Calculated properties

## homogeneous gas reaction in which GaH(CH3)2 and AlH3 swap ligands to yield GaH2(CH3) and AlH2(CH3)
CCSD(T)//ωB97X-D3(BJ) results
remark: not checked against measurements; its basis overbinds saddles with such heavy atoms, so the barrier is probably too low
TS enthalpy at 298 K relative to separated reactants (singlet pathway, step 2 of 2): -51.1 kJ/mol

## amorphous ternary oxide containing indium and zinc in a mole ratio of 1 to 2, O atom (bonded to 3 In and 1 Zn; 3.75 Å from the defect) at an O vacancy with two H 4.3 Å away (charge 0; as two H on metals; the missing O was bonded to 4 In; the metals nearest to the vacant site are In at 2.2 Å, In at 2.7 Å, In at 2.7 Å, In at 2.9 Å and Zn at 3.0 Å)
HSE06 on r2SCAN geometries results
remark: such values missed their lab check; a learned potential made the glass; includes a lasting rearrangement of the glass
nuclear quadrupole coupling constant C_Q of ¹⁷O: 2.43 MHz

## monoclinic HfO2, S-In pair (S_O–In_Hf), charge 0, spin 1/2, on the O site with 3 Hf at a mean 2.08 Å, about C1 symmetry, nucleus: O with 4 Hf at 2.15 to 2.24 Å, 2.85 Å from the atom with the most spin
HSE06 results
remark: this charge is never the stable one
p contribution to the site's PAW-sphere spin magnetisation: 0.029 electrons

## zinc-blende GaAs [F-43m], As on Ga's site next to Mg on Ga's site, charge +1, atom: As with 3 Ga at 2.42 to 2.43 Å and 1 Mg at 2.53 Å, 2.5 Å from the defect
PBEsol ΔSCF on r2SCAN geometries results
remark: such values missed their lab check; one k-point can split like atoms by about 0.3 eV
As 3d core-level binding energy shift from the defect-free crystal: -0.27 eV

## aqueous oxidation of the Si-H bond of Si(SiH3)2F-H (a cluster model of silicon) by H2O2 with NH3, stepwise oxidation by 1 molar preassociated etchant with 3 added explicit waters
ωB97M-V/SMD//B3LYP-D4 results
remark: this method missed its lab check; no saddle was found, so a constrained structure stands in for it
G_rel of the Si–O bond-forming, H-transfer transition state TS1 (25 °C, zero at separated reactants): 32.6 kJ/mol

## GaP, vacancy-Si pair (V_Ga–Si_Ga), charge 0, spin 1, about Cs symmetry, nucleus: P with 4 Ga at 2.36 to 2.38 Å, 3.85 Å from the atom with the most spin, mean of 2 alike
DD-PBE0 on HSE06 geometries results
atomic spin population (Voronoi partitioning): 0.045 electrons

## Si0.5Ge0.5(100)-(2×1), with one H on each dimer atom, etch step (*Ge)(*Si)(*SiH)GeH + HCl(g) → (*Ge)(*SiH)GeHCl + *SiH (HCl breaking the Ge-Si back bond), at the Ge that starts bonded to H at 1.54, Si at 2.40, Si at 2.46 and Ge at 2.44 Å, whose 2.40 Å bond breaks, 1.22 nm² cell
rev-vdW-DF2//r2SCAN+rVV10 results
remark: not checked against measurements; one random arrangement of the alloy
energy of adsorption before reaction (negative = favourable): -0.18 eV
relative energy of the product (separated reactants = 0): 0.00 eV

## monoclinic ZrO2 [P21/c], Rh on Zr's site, charge -2, spin 1/2, about C1 symmetry, nucleus: O with 3 Zr at 2.08 to 2.15 Å, 2.85 Å from the atom with the most spin
r2SCAN on HSE06 geometries results
remark: this charge is never the stable one
e²qQ/h for ¹⁷O: 1.95 MHz
atomic spin population (Voronoi partitioning): 0.005 electrons

## bare Si(001)-(2×1) surface, biaxial strain +1.5%, reaction SiH3CH3(g) → SiH2CH3* + H* (dissociative adsorption) at the two atoms of one dimer (bare Si and bare Si), 2.44 nm² surface cell
transition-state theory on rev-vdW-DF2//r2SCAN+rVV10 results
remark: r2SCAN+rVV10 missed its lab check on barriers
log10 of the rate coefficient in s⁻¹ for crossing the barrier out of the adsorbed state at 400 °C: 9.5
log10 of the rate coefficient in s⁻¹ for crossing the barrier out of the adsorbed state at 600 °C: 10.1

## thermal ALD of HfSi on Si-terminated HfSi(210) (axes b < c < a) from HfF4, then Si2Cl6, then H2, doses: 10 Pa for 2 s then 100 Pa for 10 s then 100 Pa for 10 s, with 5 s purges
a mean-field microkinetic model on rev-vdW-DF2 (worse than guessing on published processes) results
remark: this model missed its lab check; some by-products' volatility is assumed; no growth of HfSi; that may be false, as this functional puts deposition too far uphill; growth may be false, as a reactant would probably just condense
net Hf growth per cycle at 100 °C: 0.00 atoms/nm²
net Si growth per cycle at 100 °C: 0.011 atoms/nm²
net Hf growth per cycle at 200 °C: 0.00 atoms/nm²
net Si growth per cycle at 200 °C: 0.00 atoms/nm²

## Janus monolayer of SnS-type SnSiS2 with the SiS half above and the SnS half below, with no polar displacement, on its own relaxed lattice
r²SCAN results
remark: not checked against measurements; the gap closes away from the polar form, so it's sensitive to the k-mesh
energy relative to the polar phase: 394.06 meV per 4-atom cell

## oxygen interstitial in an asymmetric Σ27 CSL boundary of fcc iridium, misorientation angle 35.4°, boundary planes (1 -4 1)/(-11 -4 5), number 3 of 123 candidate sites, most stable first, ranked by a machine-learned force field, solute areal density 1.06 nm⁻²
PBEsol + Landauer transport results
remark: the same calculation in r2SCAN missed its lab check on pure metals' clean boundaries; the solute changed the boundary's structure
excess specific resistance relative to the clean boundary: -0.001 fΩ m²
specific resistance: 0.610 fΩ m²
average reflection probability R for electrons incident from the (1 -4 1) grain: 55.9 %
average reflection probability R for electrons incident from the (-11 -4 5) grain: 55.2 %
Landauer G/A: 0.9112 ×10¹⁵ S/m²